Calculated properties

| Formula | Space group | Case | Method | Remark | DOS within ~0.2 eV of EF [states/eV per atom] |
|---|---|---|---|---|---|
| Hg3Sb2 | #224 | on the lattice of Cd3Sb2 | GGA-PBEsol | doubtful | 0.433 |